Calculated properties

HfGeSi4N8 (Pm), -1.2% biaxial strain in the (001) plane by SevenNet-l3i5 (machine-learned potential) → volume 11.8 Å³/atom
WMo3S3Se5 (P3m1) by PET-MAD-S 1.6+D3(BJ) (machine-learned potential) → volume 19.5 Å³/atom